We ran kinetic Monte Carlo on the mean of r²SCAN and BEEF-vdW on O_ads on Ir(111) covered with one monolayer of Pt and then dosed with 100 L of O2 at 300 K and found that its O coverage is 0.00 ML. We ran kinetic Monte Carlo on BEEF-vdW (Quantum ESPRESSO) on oxygen on Rh(111), after 1.5 L of O2 at 200 K and found that its O coverage is 0.33 ML.